First-principles data

1. TlTaWO6 (Ima2), temperature: 300: DFT (r2SCAN) maximum over directions of the r2SCAN lattice thermal conductivity (LTC) at 300 K 1.85 W/mK, isotopically pure average lattice thermal conductivity at 300 K (r2SCAN, BTE) 1.64 W/mK, 4ph scattering rate Γ_4ph normalised by the total rate for heat-carrying modes at 300 K (BTE with r2SCAN force constants) 12.2 %, phonon mean free path at 50% cumulative lattice thermal conductivity at 300 K (BTE, r2SCAN) 3.0 nm, r2SCAN-BTE κl ∥ a at 300 K 1.85 W/mK, lattice thermal conductivity along the b axis at 300 K (BTE, r2SCAN) 1.57 W/mK
2. MgHfNi4 (F-43m): DFT (r2SCAN) ratio of the second-largest to the largest principal plasma energy 1, solar absorptance αs (flat surface) 37 %, light transmittance τv of a layer of thickness 10 nm under daylight illumination 28 %, plasmonic FOM (−Re ε/Im ε) at 633 nm 0.37, reflectance at 633 nm 59 %, ΔR between polarizations at 633 nm 0 points
3. TlGeTe2 (Pbam, no. 55): r2SCAN+rVV10 E_f -0.2 eV per atom
4. SrPbNdCoTi2O9 (Ima2, no. 46): r2SCAN+rVV10 cell volume per atom 12 Å³/atom
5. Cu5Pt4O9 (I-42m, no. 121): r2SCAN+U E_f -0.7 eV per atom
6. Ca5CuO6 (C2/m, no. 12): r2SCAN+U E_f -2.8 eV per atom
7. CuBeSi3 (R3m, no. 160): DFT (r2SCAN) D_calc 3.33 g/cm3, energy relative to competing phases 115 meV per atom, cohesion energy 4.28 eV per atom, N(EF) 0.18 per eV per atom
8. K3NaMgC3N6 (R-3m, no. 166), temperature: 300: Boltzmann equation in PET-MAD, on a structure that the potential relaxed and DFT didn't MLIP-BTE fraction of phonon thermal conductivity arising from intermode tunneling at 300 K 30.35 %, Γ_4ph/Γ_total of heat-carrying modes (300 K, BTE, ML potential) 19.0 %, Λ at κ_cum/κL = 0.5 (MLP-based phonon BTE, 300 K) 5.7 nm, lattice thermal conductivity along the a axis at 300 K from the Boltzmann transport equation with a machine learning interatomic potential 1.66 W/mK, BTE-calculated LTC along the b axis at 300 K using a machine-learning force field (MLFF) 1.66 W/mK, MLIP-based BTE lattice thermal conductivity along c at 300 K 1.65 W/mK
9. CaGe (Cmcm, no. 63): DFT (PBEsol) cell volume per atom 24 Å³/atom
10. SnGeSe2 (Cm, no. 8): DFT (r2SCAN) D_calc 5.58 g/cm3, energy relative to competing phases 66 meV per atom, cohesion energy 3.33 eV per atom
11. LuB4 (lutetium tetraboride) (P4/mbm, no. 127): DFT (r2SCAN) rms electron velocity at the Fermi level 7.01 10⁵ m/s, a-axis plasma frequency 2.99 eV, ħω_p,b 2.99 eV, intraband plasma frequency for c-axis polarisation 4.27 eV
12. LiAg3 (P63/mmc, no. 194): DFT (r2SCAN) magnetic moment per atom 0.0 μB per atom
13. InAsSe (Pnma, no. 62): strained cells' stresses (r2SCAN+rVV10) P-wave modulus M as provided to AMSET 40 GPa
14. LiMg4Pd4GeSb3 (R3m, no. 160), wavelength: 633, thickness: 10: DFT (PBEsol) ΔR between polarizations at 633 nm 4 points, a* − b* 17
15. Sb2Te3 (antimony tritelluride) (Pnma, no. 62), temperature: 600, bands: hse06, doping: 19: Boltzmann transport in two models of scattering (r2SCAN's bands fitted to HSE06's, with spin-orbit coupling) two-signed thermoelectric power at T = 600 K 155 μV K⁻¹
16. Cs2AlTe2I (I-4m2), (112) surface: DFT (r2SCAN) surface energy per unit area 0.2 J/m²
17. Cu4Zn5Al (P4/m): DFT (r2SCAN) rms electron velocity at the Fermi level 13.19 10⁵ m/s, a-axis plasma frequency 8.31 eV, ħω_p,b 8.31 eV, intraband plasma frequency for c-axis polarisation 7.76 eV
18. Y2InTe4 (R-3m, no. 166): anisotropic Eliashberg theory in PBEsol, with spin-orbit coupling superconducting transition temperature from anisotropic Eliashberg theory including spin-orbit coupling 4.8 K
19. In3SeS3 (I-43m): DFT (r2SCAN) E_f -0.7 eV per atom
20. Cs2PdSe16 (P-4b2): r2SCAN+rVV10 shear modulus of elasticity 10 GPa, Young's modulus of elasticity 25 GPa
21. FeInF5 (C2/c): r2SCAN+U D_calc 4.52 g/cm3, energy relative to competing phases 26 meV per atom
22. NbPO2N2 (I41md, no. 109): hybrid DFT (HSE06) magnetic moment per atom 0.0 μB per atom
23. SnGeO3 (R-3): AMSET (on r2SCAN's bands) electron drift mobility in the photodiode 24.1 cm2/V·s, photodiode hole mobility μh 91.7 cm2/V·s
24. Al3O3(PO4) (P31m): DFT (r2SCAN) cell volume per atom 12 Å³/atom
25. UNbO5 (C2/m): DFT (r2SCAN) E_f -3.2 eV per atom
26. delafossite palladium cobalt oxide (R-3m, no. 166): DFT (r2SCAN) B0 229 GPa; vs expt.: bulk modulus 224 GPa (delafossite, 3rd-order Birch-Murnaghan fit, high-pressure XRD)
27. BaPo (Fm-3m): DFT (PBEsol) shear modulus of elasticity 16 GPa, Young's modulus of elasticity 40 GPa
28. SiAs (silicon monoarsenide) (R3m, no. 160), carriers: electrons, per-atom: 0.05: DFT (r2SCAN) r2SCAN-calculated critical temperature for superconductivity at an electron doping level of 0.05 per atom 1.9 K, superconducting Tc from an anisotropic r2SCAN calculation with 0.05 extra electrons/atom 2.0 K, r2SCAN electron-phonon coupling constant λ at a doping of 0.05 electrons per atom 0.48, logarithmic average phonon frequency ω_log at a doping of 0.05 electrons per atom in r2SCAN 20.0 meV
29. BiScS3 (P21/m): DFT (r2SCAN) cell volume per atom 26 Å³/atom
30. Mg2Ta2V2O9 (P-3c1, no. 165), temperature: 300: Boltzmann equation in r2SCAN mean relative phonon linewidth at 300 K (BTE, r2SCAN) 1.78 %, relative coherence contribution to the lattice thermal conductivity at 300 K (BTE, r2SCAN) 5.95 %
31. KNaCu6S4 (Cm): r2SCAN+rVV10 shear modulus of elasticity 20 GPa, Young's modulus of elasticity 53 GPa
32. Ta2W3Si10 (C2/m, no. 12): DFT (r2SCAN) E_f -0.3 eV per atom